First-principles data

Compound	Symmetry	Functional	Result
Tl₂InTaTe₄	I-42m	derived from perturbation theory for the dielectric response (r2SCAN)	largest principal refractive index 3.35; ⟨Z*⟩(Tl) 2.30 e
tetragonal perovskite BaZrS₃	-	derived from perturbation theory for the dielectric response (r2SCAN)	largest principal refractive index 2.90; maximum principal value of the zirconium Born effective charge tensor 7.67 e